When Zr2Be17 (R-3m) is measured, the density is 3.081 g/cm³ (X-ray density). We ran r²SCAN+rVV10 on rhombohedral Zr$_2$Be$_{17}$ [R$\bar{3}$m, no. 166] and found that its volumetric mass density is 3.13 g/cm3, its energy relative to the most stable decomposition products is -27 meV/atom, its cohesion energy is 4.36 eV atom⁻¹ and its Fermi-level density of states is 0.16 per eV per atom.
When tetragonal Ir$_2$GaAl [P4/mmm, no. 123] is calculated with DFT (r2SCAN), the bulk elastic modulus is 244 GPa.
We ran BEEF-vdW on orthorhombic Y$_7$NiPd$_2$ [Cmc2$_1$, no. 36] (remark: the magnetic order is undecided) and found that its magnetization M is 0.15 μB/atom.
We ran hybrid DFT (HSE06) on Ga3PSe3 [C2221] (carriers: holes) and found that its HSE06 hole effective mass along the lightest direction is 0.55 m₀, its HSE06 hole effective mass along the heaviest direction is 0.83 m₀, its assured hole density-of-states effective mass (HSE06) is 0.56 m₀, its N$_v$*K* for holes (HSE06) is 0.8, its assured HSE06 complexity factor for holes is 0.8 and its minimum vertical separation between the two highest valence bands near the VBM (HSE06) is 0.11 eV.
When Mn3GaC [Pm-3m] is calculated with DFT (r2SCAN), the rigidity modulus is 70 GPa and the E is 174 GPa.
When CsRb2Ag3Sb2 [R-3m] is calculated with r²SCAN+rVV10, the computed energy band gap is 1.38 eV.
When tetragonal Cs$_2$PdAuI$_5$ [P4/mmm, no. 123] is calculated with DFT (r2SCAN), the formation enthalpy is -0.87 eV atom⁻¹.
We ran r²SCAN+rVV10 on monoclinic Lu$_4$SbAs$_3$H [Cm, no. 8] (NM calculation) and found that its volumetric mass density is 8.98 g/cm3, its cohesion energy is 4.85 eV atom⁻¹ and its Fermi-level density of states is 0.171 per eV per atom.
We ran r²SCAN+U on BaCu2O4 [P4/mnc] and found that its average volume per atom is 15.8 Å^3/atom.
When the (010) surface of YPd4AgHg [Cmmm] is calculated with DFT (r2SCAN), the electron work function is 4.11 eV.
When tetragonal Ta$_9$V$_2$S$_2$ [I4/mmm, no. 139] is calculated with DFT (r2SCAN), the magnetization M is 0.00 μB/atom.
We ran r²SCAN+rVV10 on tetragonal Mg$_{10}$Sb$_2$Te$_7$ [I$\bar{4}$m2, no. 119] and found that its formation enthalpy is -0.88 eV atom⁻¹.